Relaxed structures from a DFT study of CH2CH2I adsorbed on Mo(110) precovered with 5.3 Br per nm²

They can include metastable forms and reference structures, such as a clean host or a free molecule. Learned potentials proposed many of the starting structures, and made any amorphous part.

A slab (Br6C2H4IMo64), relaxed in rev-vdW-DF2 with the first 32 atoms held:
77
Lattice="10.9074 0 0 -3.6358 10.2836 0 0 0 25" pbc="T T F"
Mo 0 0 6
Mo 2.727 0 6
Mo 5.454 0 6
Mo 8.181 0 6
Mo -0.909 2.571 6
Mo 1.818 2.571 6
Mo 4.545 2.571 6
Mo 7.272 2.571 6
Mo -1.818 5.142 6
Mo 0.909 5.142 6
Mo 3.636 5.142 6
Mo 6.363 5.142 6
Mo -2.727 7.713 6
Mo 0 7.713 6
Mo 2.727 7.713 6
Mo 5.454 7.713 6
Mo 0.909 1.285 8.226
Mo 3.636 1.285 8.226
Mo 6.363 1.285 8.226
Mo 9.089 1.285 8.226
Mo 0 3.856 8.226
Mo 2.727 3.856 8.226
Mo 5.454 3.856 8.226
Mo 8.181 3.856 8.226
Mo -0.909 6.427 8.226
Mo 1.818 6.427 8.226
Mo 4.545 6.427 8.226
Mo 7.272 6.427 8.226
Mo -1.818 8.998 8.226
Mo 0.909 8.998 8.226
Mo 3.636 8.998 8.226
Mo 6.363 8.998 8.226
Mo 0.904 5.135 10.415
Mo 6.349 5.152 10.449
Mo -2.711 7.703 10.448
Mo 2.711 7.731 10.435
Mo 0.009 0.005 10.48
Mo -0.914 2.584 10.45
Mo 1.833 2.571 10.47
Mo 4.56 2.564 10.455
Mo 7.269 2.572 10.474
Mo 3.641 5.134 10.472
Mo 9.075 5.147 10.469
Mo -0.012 7.71 10.464
Mo 5.445 7.716 10.481
Mo -0.908 10.282 10.474
Mo 1.823 10.273 10.494
Mo 4.565 10.274 10.46
Mo 6.417 8.972 12.536
Mo 0.878 1.331 12.576
Mo 6.411 1.28 12.562
Mo -0.015 3.797 12.632
Mo 2.693 3.848 12.561
Mo 8.132 3.884 12.567
Mo -0.868 6.393 12.553
Mo 1.788 6.374 12.628
Mo 4.452 6.498 12.556
Mo 0.959 8.996 12.617
Mo 3.632 1.312 12.718
Mo 9.082 1.272 12.746
Mo 5.441 3.871 12.712
Mo 7.269 6.419 12.728
Mo -1.782 8.999 12.723
Mo 3.563 8.981 12.852
C 2.174 8.999 14.727
H 1.048 9.183 14.706
Br 1.963 0.54 14.8
Br 5.304 2.127 14.783
Br 9.381 3.176 14.781
Br 5.593 5.728 14.767
Br -1.992 7.176 14.782
Br 5.378 9.741 14.795
H 2.538 9.971 15.11
I 1.771 5.936 15.319
C 2.428 8.035 15.856
H 3.489 7.907 16.099
H 1.838 8.229 16.764

A slab (Br6C2H4IMo64), relaxed in rev-vdW-DF2 with the first 32 atoms held:
77
Lattice="10.9074 0 0 -3.6358 10.2836 0 0 0 25" pbc="T T F"
Mo 0 0 6
Mo 2.727 0 6
Mo 5.454 0 6
Mo 8.181 0 6
Mo -0.909 2.571 6
Mo 1.818 2.571 6
Mo 4.545 2.571 6
Mo 7.272 2.571 6
Mo -1.818 5.142 6
Mo 0.909 5.142 6
Mo 3.636 5.142 6
Mo 6.363 5.142 6
Mo -2.727 7.713 6
Mo 0 7.713 6
Mo 2.727 7.713 6
Mo 5.454 7.713 6
Mo 0.909 1.285 8.226
Mo 3.636 1.285 8.226
Mo 6.363 1.285 8.226
Mo 9.089 1.285 8.226
Mo 0 3.856 8.226
Mo 2.727 3.856 8.226
Mo 5.454 3.856 8.226
Mo 8.181 3.856 8.226
Mo -0.909 6.427 8.226
Mo 1.818 6.427 8.226
Mo 4.545 6.427 8.226
Mo 7.272 6.427 8.226
Mo -1.818 8.998 8.226
Mo 0.909 8.998 8.226
Mo 3.636 8.998 8.226
Mo 6.363 8.998 8.226
Mo 5.449 0.01 10.45
Mo 0.914 5.158 10.429
Mo 2.723 7.701 10.445
Mo 8.172 7.699 10.432
Mo 0.003 0.027 10.462
Mo 2.722 0.004 10.476
Mo -0.889 2.569 10.453
Mo 1.829 2.556 10.496
Mo 4.547 2.574 10.461
Mo 7.272 2.567 10.47
Mo 3.644 5.12 10.456
Mo 6.377 5.145 10.491
Mo 9.075 5.15 10.459
Mo -0.01 7.717 10.465
Mo 5.461 7.702 10.458
Mo 4.543 10.277 10.452
Mo 6.292 1.311 12.604
Mo 8.202 3.819 12.551
Mo 0.017 3.864 12.598
Mo 2.662 3.925 12.602
Mo 1.904 6.381 12.631
Mo -0.938 6.478 12.616
Mo 4.509 6.507 12.595
Mo -1.847 8.992 12.59
Mo 0.934 8.954 12.611
Mo 3.627 9.046 12.615
Mo 6.384 8.952 12.566
Mo 3.693 1.225 12.704
Mo 9.098 1.229 12.705
Mo 0.872 1.275 12.693
Mo 5.484 3.836 12.709
Mo 7.306 6.404 12.763
Br 5.751 7.564 14.74
Br 2.205 0.149 14.759
Br 7.42 0.423 14.774
Br -0.443 2.441 14.769
Br 3.858 3.203 14.773
Br 7.249 4.524 14.838
I 0.617 7.197 14.942
H -2.499 7.285 16.398
C -2.451 7.931 17.278
H 7.773 8.783 17.294
H -0.924 6.837 18.257
C -1.604 7.691 18.277
H -1.554 8.336 19.156

A slab (Br6C2H4IMo64), relaxed in rev-vdW-DF2 with the first 32 atoms held:
77
Lattice="10.9074 0 0 -3.6358 10.2836 0 0 0 25" pbc="T T F"
Mo 0 0 6
Mo 2.727 0 6
Mo 5.454 0 6
Mo 8.181 0 6
Mo -0.909 2.571 6
Mo 1.818 2.571 6
Mo 4.545 2.571 6
Mo 7.272 2.571 6
Mo -1.818 5.142 6
Mo 0.909 5.142 6
Mo 3.636 5.142 6
Mo 6.363 5.142 6
Mo -2.727 7.713 6
Mo 0 7.713 6
Mo 2.727 7.713 6
Mo 5.454 7.713 6
Mo 0.909 1.285 8.226
Mo 3.636 1.285 8.226
Mo 6.363 1.285 8.226
Mo 9.089 1.285 8.226
Mo 0 3.856 8.226
Mo 2.727 3.856 8.226
Mo 5.454 3.856 8.226
Mo 8.181 3.856 8.226
Mo -0.909 6.427 8.226
Mo 1.818 6.427 8.226
Mo 4.545 6.427 8.226
Mo 7.272 6.427 8.226
Mo -1.818 8.998 8.226
Mo 0.909 8.998 8.226
Mo 3.636 8.998 8.226
Mo 6.363 8.998 8.226
Mo 2.731 0.009 10.449
Mo 0.911 5.135 10.422
Mo 6.347 5.155 10.448
Mo 2.711 7.725 10.445
Mo 7.259 10.277 10.437
Mo -0.905 2.574 10.461
Mo 1.824 2.567 10.46
Mo 4.544 2.568 10.489
Mo 7.275 2.577 10.463
Mo 3.639 5.143 10.463
Mo 9.081 5.15 10.473
Mo -2.716 7.716 10.451
Mo -0.002 7.705 10.471
Mo 5.442 7.711 10.478
Mo 1.82 10.272 10.496
Mo 4.564 10.268 10.454
Mo 6.448 1.294 12.541
Mo 6.386 9.001 12.54
Mo 0.966 1.24 12.566
Mo -0.073 3.834 12.623
Mo 2.646 3.832 12.582
Mo 8.121 3.903 12.581
Mo -0.859 6.386 12.59
Mo 1.791 6.36 12.639
Mo 4.456 6.494 12.567
Mo -1.833 9.003 12.633
Mo 0.92 9.048 12.618
Mo 9.101 1.282 12.726
Mo 5.46 3.875 12.712
Mo 7.277 6.428 12.721
Mo 3.664 1.309 12.755
Mo 3.561 8.978 12.838
C 2.173 9.057 14.705
H 1.05 9.273 14.685
Br 5.479 2.145 14.797
Br 2.063 2.19 14.772
Br 9.33 3.166 14.787
Br 5.617 5.746 14.768
Br -2.008 7.389 14.764
Br 5.375 9.746 14.808
H 2.557 10.023 15.081
I 1.73 6.037 15.361
C 2.404 8.11 15.852
H 3.463 7.973 16.102
H 1.82 8.341 16.754

A slab (Br6C2H4IMo64), relaxed in rev-vdW-DF2 with the first 32 atoms held:
77
Lattice="10.9074 0 0 -3.6358 10.2836 0 0 0 25" pbc="T T F"
Mo 0 0 6
Mo 2.727 0 6
Mo 5.454 0 6
Mo 8.181 0 6
Mo -0.909 2.571 6
Mo 1.818 2.571 6
Mo 4.545 2.571 6
Mo 7.272 2.571 6
Mo -1.818 5.142 6
Mo 0.909 5.142 6
Mo 3.636 5.142 6
Mo 6.363 5.142 6
Mo -2.727 7.713 6
Mo 0 7.713 6
Mo 2.727 7.713 6
Mo 5.454 7.713 6
Mo 0.909 1.285 8.226
Mo 3.636 1.285 8.226
Mo 6.363 1.285 8.226
Mo 9.089 1.285 8.226
Mo 0 3.856 8.226
Mo 2.727 3.856 8.226
Mo 5.454 3.856 8.226
Mo 8.181 3.856 8.226
Mo -0.909 6.427 8.226
Mo 1.818 6.427 8.226
Mo 4.545 6.427 8.226
Mo 7.272 6.427 8.226
Mo -1.818 8.998 8.226
Mo 0.909 8.998 8.226
Mo 3.636 8.998 8.226
Mo 6.363 8.998 8.226
Mo 5.431 0.001 10.446
Mo 8.171 0.02 10.427
Mo 0.911 5.135 10.45
Mo -1.817 5.15 10.44
Mo -2.726 7.719 10.446
Mo -0.003 0.006 10.486
Mo 9.998 2.549 10.465
Mo 1.844 2.568 10.456
Mo 4.539 2.56 10.46
Mo 7.277 2.559 10.457
Mo 6.353 5.141 10.459
Mo 3.635 5.156 10.483
Mo -0.011 7.703 10.483
Mo 2.739 7.706 10.454
Mo 5.444 7.695 10.471
Mo -0.902 10.272 10.47
Mo 0.927 8.987 12.541
Mo 0.929 1.294 12.58
Mo 6.42 1.284 12.591
Mo 2.705 3.844 12.61
Mo 8.225 3.787 12.575
Mo 0.033 3.918 12.579
Mo 5.453 3.888 12.574
Mo 7.318 6.343 12.604
Mo -1.003 6.46 12.626
Mo 3.631 9.044 12.607
Mo 6.306 9.04 12.562
Mo 1.843 6.398 12.707
Mo 4.533 6.434 12.695
Mo 3.646 1.297 12.751
Mo 9.219 1.3 12.84
Mo -1.811 8.98 12.76
H 0.918 1.658 14.593
C -0.207 1.48 14.676
Br 7.575 2.191 14.793
Br 0.179 5.517 14.766
Br 5.994 5.462 14.752
Br 3.211 7.585 14.772
Br -0.033 9.71 14.823
Br 3.434 2.932 14.928
H -0.552 2.465 15.044
I 7.36 8.714 15.077
C 10.559 0.517 15.819
H 9.535 0.425 16.206
H 0.376 0.646 16.637

A slab (Br6Mo64), relaxed in rev-vdW-DF2 with the first 32 atoms held:
70
Lattice="10.9074 0 0 -3.6358 10.2836 0 0 0 25" pbc="T T F"
Mo 0 0 6
Mo 2.727 0 6
Mo 5.454 0 6
Mo 8.181 0 6
Mo -0.909 2.571 6
Mo 1.818 2.571 6
Mo 4.545 2.571 6
Mo 7.272 2.571 6
Mo -1.818 5.142 6
Mo 0.909 5.142 6
Mo 3.636 5.142 6
Mo 6.363 5.142 6
Mo -2.727 7.713 6
Mo 0 7.713 6
Mo 2.727 7.713 6
Mo 5.454 7.713 6
Mo 0.909 1.285 8.226
Mo 3.636 1.285 8.226
Mo 6.363 1.285 8.226
Mo 9.089 1.285 8.226
Mo 0 3.856 8.226
Mo 2.727 3.856 8.226
Mo 5.454 3.856 8.226
Mo 8.181 3.856 8.226
Mo -0.909 6.427 8.226
Mo 1.818 6.427 8.226
Mo 4.545 6.427 8.226
Mo 7.272 6.427 8.226
Mo -1.818 8.998 8.226
Mo 0.909 8.998 8.226
Mo 3.636 8.998 8.226
Mo 6.363 8.998 8.226
Mo 0.924 5.147 10.422
Mo 2.712 7.708 10.421
Mo 0.003 0.001 10.481
Mo 2.71 0.01 10.467
Mo 5.439 0 10.474
Mo -0.912 2.583 10.451
Mo 1.832 2.57 10.474
Mo 4.562 2.561 10.467
Mo 7.269 2.57 10.481
Mo 3.653 5.126 10.477
Mo 9.083 5.149 10.479
Mo 6.351 5.153 10.457
Mo -2.716 7.701 10.457
Mo -0.017 7.729 10.477
Mo 5.461 7.706 10.479
Mo 4.548 10.272 10.452
Mo 6.391 1.25 12.58
Mo 0.88 1.322 12.58
Mo 2.667 3.88 12.563
Mo 8.122 3.88 12.569
Mo -0.811 6.38 12.575
Mo 1.818 6.428 12.61
Mo 4.445 6.475 12.576
Mo 0.969 8.975 12.562
Mo 6.422 8.974 12.569
Mo 3.635 1.285 12.725
Mo 9.09 1.286 12.735
Mo 0.013 3.831 12.66
Mo 5.457 3.853 12.732
Mo 7.272 6.427 12.727
Mo -1.82 9.002 12.732
Mo 3.623 9.023 12.66
Br 1.966 0.521 14.793
Br 5.304 2.049 14.793
Br 9.405 3.138 14.753
Br 5.589 5.7 14.768
Br -1.954 7.154 14.768
Br 5.138 9.718 14.753
